Calculated properties

- amorphous Al2O3 with 7.2 OH per nm², MoOCl4 adsorbed on a full inhibitor layer of (dimethylamino)trimethylsilane (bound by SiMe3(NMe2) + H* → SiC3H9* + C2H7N; 2.7 per nm²), less one molecule per cell,, 1.11 nm² cell: r²SCAN+rVV10 (remark: one patch of a glass that a learned potential made; the slab has a lower form) nearest-neighbor distance from the molecule's Cl to surface H 2.39 Å, height of the precursor's Mo relative to the undisturbed layer's topmost non-H atom -0.4 Å, net Bader charge of the adsorbed molecule -0.06 e